## adsorbate-free Co(0001) surface, ordered monolayer of the carboxylic acid C12H22O2 (R-COOH → RCOO* + ½ H2, R = undec-10-enyl), 3.81 × 10¹⁴ molecules/cm², 1 per cell
BEEF-vdW on rev-vdW-DF2 geometries results
remark: not checked against measurements
SAM formation energy per molecule vs the unfunctionalized surface and gas-phase precursor (negative if exothermic): -1.52 eV
bare-surface work function Φ0: 5.14 eV

## pristine (10-10) face of AlN, ordered monolayer of the carboxylic acid C5H10O2 (R-COOH → RCOO* + H*, R = butyl, H* on a surface anion), 4.32 × 10¹⁴ molecules/cm², 2 per cell
rev-vdW-DF2 results
remark: not checked against measurements
SAM formation energy per molecule vs the unfunctionalized surface and gas-phase precursor (negative if exothermic): -4.23 eV
SAM formation energy per area vs the unfunctionalized surface and gas-phase precursor (favorable when negative): -18.3 eV/nm²

## adsorbate-free monoclinic WO3(001) surface, ordered monolayer of the carboxylic acid C7HF5O2 (R-COOH → RCOO* + H*, R = pentafluorophenyl, H* on a surface anion), 1.84 × 10¹⁴ molecules/cm², 1 per cell
r²SCAN+rVV10 on rev-vdW-DF2 geometries results
remark: not checked against measurements; protons moved, so the layer isn't quite the equation's product
SAM formation energy per molecule vs the unfunctionalized surface and gas-phase precursor (negative if exothermic): -1.64 eV

## adsorbate-free Ta(110) surface, ordered monolayer of the thiol C11H25NS (R-SH → RS* + ½ H2, R = 11-aminoundecyl), 4.35 × 10¹⁴ molecules/cm², 1 per cell
BEEF-vdW on rev-vdW-DF2 geometries results
remark: not checked against measurements
SAM formation energy per molecule vs the unfunctionalized surface and gas-phase precursor (negative if exothermic): -3.33 eV
bare-surface work function Φ0: 5.01 eV